PdSeO3 (P21/m), (001) face / r²SCAN+rVV10 / surface energy 0.22 J/m2
SnScLi (F-43m), (311) face / DFT-r2SCAN / surface energy 0.68 J/m2
CdCN2 (R-3m), (01-12) surface / DFT-r2SCAN / surface energy 0.41 J/m2
Ba2Bi (I4/mmm), (001) surface / r²SCAN+rVV10 / surface energy 0.43 J/m2
Ru3B (P6322), (20-21) surface / DFT-r2SCAN / surface energy 2.04 J/m2
Hg2TlKTe4 (I-42m), (110) face / r²SCAN+rVV10 / surface energy 0.30 J/m2
Pd3Ni2 (P4/mmm), (102) face / DFT-r2SCAN / surface energy 1.83 J/m2
V3CoNi2Si3 (Pnma), (021) surface / DFT-r2SCAN / surface energy 2.69 J/m2